AlGa8Pd6 (space group R-3, No. 148) by PBEsol → E_f -0.59 eV atom⁻¹